SnZnTa₄C₂ (P6̄m2) by r2SCAN => formation enthalpy -0.40 eV atom⁻¹
cubic MoC (Fm-3m) by OFR2 => formation enthalpy 0.05 eV atom⁻¹; vs experiment: MoC (phase not stated): formation enthalpy = -2 kcal/mol (298 K)
In₂NiIr₂Hf₃Mg (Amm2) by SevenNet-0 (machine-learned potential) (remark: doubtful: it relaxed to a cell whose proportions differ from the given one's by over 8%) => formation enthalpy -0.56 eV atom⁻¹
Y₄La (R3̄m) by r2SCAN => formation enthalpy 0.04 eV atom⁻¹
ZrAuSn (Pnma) by PBEsol => formation enthalpy -0.53 eV atom⁻¹
Ni₃CuCo₆Ru₆ (Fmm2) by r²SCAN+rVV10 => formation enthalpy 0.14 eV atom⁻¹
TeSe (Fm3̄m) by r2SCAN => formation enthalpy 0.15 eV atom⁻¹
CuSn2Sb3 (Cc) by r2SCAN => formation enthalpy 0.01 eV atom⁻¹